Computed values

| formula | space group | case | method | remark | result | expt. |
|---|---|---|---|---|---|---|
| Ga4TeSe3 | P2/m | sheet, 1 layer | HSEsol | doubtful | ionization potential 6.0 eV | - |
| (112̄0) BaPtSb surface | P6̄m2 | t_film = 11.5 Å | DFT (r2SCAN) | - | work function 3.6 eV | - |
| SnO₂ | P3₁21 | - | MACE-MPA-0+D3(BJ) (machine-learned potential) | - | formation energy -1.5 eV/atom | SnO2 (rutile, P42/mnm): formation enthalpy -2.006 eV/atom |
| WMo₃S₆Se₂ | P3m1 | neutral molybdenum vacancy (site 3 of 3), 36-atom supercell, referenced to the pure elements | PET-OMat-S+D3(BJ) (machine-learned potential) | - | formation energy 5.4 eV | - |